First-principles data

compound; symmetry; theory; result
ZrNiPdSn; F-43m; r²SCAN; "Zr 4d projected DOS at the Fermi level (states/eV per Zr atom) 0.66; Ni 3d projected DOS at the Fermi level (states/eV per Ni atom) 0.58; Pd 4d projected DOS at the Fermi level (states/eV per Pd atom) 0.21; Sn 5s projected DOS at the Fermi level (states/eV per Sn atom) 0.017; Sn 5p projected DOS at the Fermi level (states/eV per Sn atom) 0.23"
ScNi3Al9; R32; r²SCAN; "reflectance at 450 nm 55 %; reflectance at 550 nm 52 %; reflectance at 633 nm 51 %; reflectance at 650 nm 51 %"